Q: What does AM05 give for F_{O} in a sheet of nickel dioxide (on 1 of 24 sublattice sites)?
A: The total spin magnetic moment of the cell is 1 μ_B and the largest on-site spin moment is 0.206 μ_B.

Task: estimate the HSE06 result for Te substituting for Br (5-fold site) in Rb2HfClBr5 (I4mm) (1 in 20).
Answer: total spin magnetic moment of the cell 1 μ_B and largest on-site spin moment 0.548 μ_B

Q: What does HSE06 give for a neutral Cr-on-Zr antisite (site 3 of 3) in Zr6CrN7 (R-3m) (42-atom cell) (remark: doubtful)?
A: The total spin magnetic moment of the cell is 9.682 μ_B.

Q: What does r²SCAN+D3(BJ)-ATM give for In substituting for Ti in CaTiGeO5 (C2/c) (1 in 4)?
A: The total spin magnetic moment of the cell is 1 μ_B and the largest on-site spin moment is 0.283 μ_B.

Task: estimate the r2SCAN result for neutral V_{I} in tetragonal H4 I1 N1 (P4/nmm) (48-atom simulation cell).
Answer: total spin magnetic moment of the cell 1 μ_B and largest on-site spin moment 0.025 μ_B

Task: estimate the SOGGA result for Sb substituting for Mo in HfMoO4 (I41/amd) (1 in 4).
Answer: total spin magnetic moment of the cell 5.001 μ_B and largest on-site spin moment 1.691 μ_B

Task: estimate the r²SCAN+rVV10 result for neutral V_{Co} (next to 5 Fe and 3 Ge) in trigonal Co3 Fe2 Ge1 (P-3m1) (36-atom simulation cell).
Answer: total spin magnetic moment of the cell 62.97 μ_B and largest on-site spin moment 3.175 μ_B

Q: What does r²SCAN+D3(BJ) give for neutral Al_{Se} in monoclinic Al1 At1 Se1 (C2/m) (36-atom simulation cell)?
A: The total spin magnetic moment of the cell is 1 μ_B and the largest on-site spin moment is 0.101 μ_B.

Q: What does MS0 give for neutral V_{La} in tetragonal Ba2 La1 Nb1 O6 (I4/m) (40-atom simulation cell)?
A: The total spin magnetic moment of the cell is 3 μ_B and the largest on-site spin moment is 0.474 μ_B.

Q: What does r2SCAN give for Ag_{Sn} in trigonal F6 Ga1 Sn1 Tl1 (P3) (on 1 of 6 sublattice sites)?
A: The total spin magnetic moment of the cell is 1 μ_B and the largest on-site spin moment is 0.229 μ_B.

Q: What does r²SCAN+D3(BJ)-ATM give for P_{Sn} in 1T-tin diselenide (on 1 of 9 sublattice sites) (remark: doubtful)?
A: The total spin magnetic moment of the cell is 0.462 μ_B and the largest on-site spin moment is 0.069 μ_B.

Q: What does PBEsol give for Cl_{O} in monoclinic Cu3 F4 H2 O2 (P21/c) (on 1 of 8 sublattice sites) (remark: not the ground state)?
A: The total spin magnetic moment of the cell is 11 μ_B and the largest on-site spin moment is 0.683 μ_B.